First-principles data

Sn$_{4}$Pt$_{3}$La$_{2}$Mg in C222, No. 21, bismuth dopant on a tin site (site 3 of 3), site fraction 1/12 by r2SCAN → DOS near E$_{F}$ (about ±0.4 eV) 0.353 states/eV per atom
InAuCu$_{3}$Sb in R3m, No. 160 by PET-MAD-S 1.6 (machine-learned potential) → average volume per atom 16.9 Å³ per atom
FeAlCu$_{2}$S$_{4}$ in I$\bar{4}$, No. 82 by HSE06 (remark: doubtful) → theoretical bandgap energy 1.09 eV
Ag$_{3}$Au$_{2}$La$_{4}$ in P$\bar{3}$m1, No. 164, neutral gold on the lanthanum site (7-fold site), supercell of 36 atoms by PBEsol → average outward displacement of the defect's nearest neighbors 0.008 Å, largest host-atom relaxation distance 0.463 Å